{"formula": "In2 S2 Se1", "sg": "#164", "xc": "r2SCAN+rVV10", "bulk modulus K [GPa]": 40}
{"formula": "Cl6 Li1 W1", "sg": "#1", "xc": "r2SCAN+U+rVV10", "Curie–Weiss θ [K]": 4.6}
{"formula": "Ge1 Ir2 Si1 Sr1", "sg": "#107", "xc": "r²SCAN", "bulk modulus K [GPa]": 109}
{"formula": "Al2 O5 Sr2", "sg": "#46", "xc": "r²SCAN", "average QTAIM atomic volume of Sr [Å^3]": 15.4, "average QTAIM atomic volume of Al [Å^3]": 3.6, "average QTAIM atomic volume of O [Å^3]": 14.8}